Task: estimate the rigid-ion Morse (force field) result for SnTiSrBaO6 [No. 47] (remark: doubtful: the cell and its end members may not have kept one structure).
Answer: alloy formation enthalpy from the P4/mmm parent compounds Ba2TiSnO6 and Sr2TiSnO6 1.851 meV atom⁻¹